r²SCAN run on Na2NiPd2Se4 (Fmmm) finished: electron effective mass m* = 0.41 mₑ